DFT results

- BaCo4Ge6 [I-42m]: DFT-r2SCAN resistivity × MFP, worst axis 65.9 ×10⁻¹⁶ Ω m², transport spin polarization 14 %